Calculations on tetragonal Ga2GeSe (I-42d, no. 122) with r2SCAN yield a mean atomic volume of 23.8 Å³ per atom.
As measured, ErFe4B (P6/mmm) has a saturation moment per atom of 0.347 μB (CeCo4B type, 4.2 K). Calculations on hexagonal ErFe4B (P6/mmm, no. 191) with r2SCAN (remark: 4f moments left out) yield a maximum local magnetic moment of 2.78 Bohr magnetons, a saturation magnetisation μ_0M_s of 1.26 T, an absolute spin polarisation at the Fermi level of 9 % and a magnetic energy difference ΔE = E_other − E_FM (lowest-energy other order) of 26 meV per magnetic atom.
With derived from AMSET without the carriers' screening of phonons (r²SCAN's bands fitted to HSE06's, with spin-orbit coupling), and from the phonons' Boltzmann equation (r²SCAN+rVV10), we obtain for rhombohedral Bi2TeS2 (R-3m, no. 166) a maximum n-type thermoelectric figure of merit at 300 K using the computed κ_L of 0.0578.
With r2SCAN, we obtain for LaNiBN (P4/nmm) a mass density of 7.12 g cm⁻³, an energy above the convex hull of competing phases of 4 meV atom⁻¹, a cohesion energy of 5.93 eV per atom and a N(E_F) of 0.44 per eV per atom.
With HSE06+D3, we obtain for zinc-blende CdTe a total magnetic moment per atom of 0.00 μ_B/atom.
Calculations on orthorhombic Hf2ZrN (Cmmm, no. 65) with r2SCAN yield a calculated energy gap of 0.00 eV.
With r2SCAN, we obtain for orthorhombic NaZnGa (Imm2, no. 44) a total magnetic moment per atom of 0.00 μ_B/atom.
With r2SCAN, we obtain for orthorhombic YAu (Cmcm, no. 63) a ΔH_f of -0.96 eV per atom.